Compound	System	Method	Remark	Molecular adsorption energy (negative if bound) [eV]
amorphous HfO2 with 6.7 OH per nm²	HfCl4 adsorbed on a full inhibitor layer of 1,3-dimethylimidazol-2-ylidene (bound by IMe + H* → C5H9N2*; 0.8 per nm²), 1.19 nm² cell	HSE06-D3(BJ)//r2SCAN+rVV10	not checked against measurements; one patch of a glass that a learned potential made	-3.48